First-principles data

defect chalcopyrite CdGa₂Se₄ | HSE06@PBE | calculated lowest direct band-gap energy E_dir: 2.263 eV [expt.: smallest direct gap 2.41 eV (optical absorption)]
HfZr₂TiO₈ (C222, No. 21) | PBEsol | E_form: -3.42 eV per atom
As₃Sb (Pm, No. 6) | PBEsol | ρ: 6.169 g/cm^3 | average nearest-neighbor distance: 2.587 Å | cell length a: 4.162 Å | cell length b: 3.922 Å | c-axis length: 5.731 Å | ∠(a, c) of the conventional cell: 94.33 °
Na₃CaLaSe₄ (P4̄3m, No. 215) | SevenNet-l3i5 (machine-learned potential) | longitudinal wave speed cL in a polycrystal: 3.982 km s⁻¹ | transverse elastic wave velocity in the polycrystal: 1.793 km s⁻¹ | Debye temperature from elastic constants: 187.9 K
NiSi (P6₃/mmc, No. 194) | LDA (remark: doubtful: it includes the strain energy of another functional's geometry) | energy per atom referenced to the Pnma structure: 547.9 meV/atom
3C-AlN | WC (remark: doubtful: it includes the strain energy of another functional's geometry) | E_form: -1.51 eV per atom [expt.: AlN (P63mc): formation enthalpy -318 kJ/mol (298.15 K)]
Cs₂CaV₄O₁₂ (P4/mmm, No. 123) | PBEsol | E_form: -2.55 eV per atom
molybdenite (MoS₂) (P6₃/mmc, No. 194), pressurized to 0.5 GPa | r2SCAN | calculated energy band gap: 0.95 eV
CoNi₃Si₈ (Pmmm, No. 47), +3.6% strain applied along the [001] axis | GFN1-xTB (tight binding) | average volume per atom: 14.7 Å³/atom
Re₂FeB₂ (P4/mbm, No. 127) | SevenNet-0 (machine-learned potential) (remark: doubtful: it relaxed to a cell whose proportions differ from the given one's by over 8%) | E_form: -0.27 eV per atom
monoclinic BaBiO₃ (C2/m, No. 12), [100]–[010] shear strain: +3.38% | PET-OMat-S (machine-learned potential) | E_strained − E_unstrained: 2.313 meV/atom | shear component of the stress tensor: 1.352 GPa
HfZrS₄ (Cmmm, No. 65), pressurized to 4 GPa | PBEsol | cell length a: 8.441 Å | cell length b: 8.446 Å | c-axis length: 3.619 Å | ρ: 5.122 g/cm^3 | average nearest-neighbor distance: 2.478 Å | mean S-site bond distance (CN = 3): 2.495 Å